r2SCAN predicts that Al2CuNiIr2 (P4mm) has a volume of 13 Å³ per atom.
r2SCAN-L gives Al4GaN2As3 (I-4m2) (at 6 GPa) a volume of 16 Å³ per atom.
r2SCAN predicts that Al3Cu3Pt (R3m) has a volume of 14 Å³ per atom.
r2SCAN+D3(BJ) predicts that V2CAs2 (R-3m) (-0.75% biaxial strain in the (0001) plane) has a volume of 14 Å³ per atom.